Simulation summary

| Compound | Case | Theory | Remark | E_a (relative to the adsorbed state) [eV] | Transition-state energy relative to the separated reactants [eV] | E_a,rev (from adsorbed products) [eV] | Effective energy barrier including the desorption step (largest climb from any state to any later state) [eV] |
|---|---|---|---|---|---|---|---|
| α-cristobalite SiO2(101) with 4.9 single silanols per nm² | reaction O-WF5* + H2 → O-WHF4* + HF (co-reactant's ligand exchange; following O-H* + WF6 → O-WF5* + HF; the grafted W is bonded to one O of the surface), 1.63 nm² cell | HSE06-D3(BJ)//r²SCAN+rVV10 | r2SCAN+rVV10 missed its lab check on barriers | 1.72 | 1.63 | 0.72 | 1.72 |